La2CrMoO8 (lanthanum chromium molybdenum oxide) in C2, +1% uniaxial strain along [001] by PBEsol (remark: without LO-TO splitting) → top optical phonon 821 cm⁻¹
OPdRb2Se in Imm2 by PBEsol (remark: without LO-TO splitting) → top optical phonon 415 cm⁻¹
ordered In0.75Ga0.25As0.25Sb0.75 in R3m by PBEsol (remark: without LO-TO splitting) → top optical phonon 208 cm⁻¹
Ag2BiGaSe4 in I-4, on the lattice of Ag2InGaSe4 by HSE06 (remark: without LO-TO splitting) → top optical phonon 251 cm⁻¹